First-principles data

Compound; Space group; Case; Theory; Average electron velocity over the first 50 nm at 20 kV/cm [10⁷ cm/s]; Electron drift mobility in the field direction from Monte Carlo simulation [cm² V⁻¹ s⁻¹]
Cu2In4Se7; C2; bands: hse06, direction: fastest, kelvin: 300, field: 20, length: 50; ensemble Monte Carlo (on r²SCAN's valleys corrected by HSE06); 1.79; 2200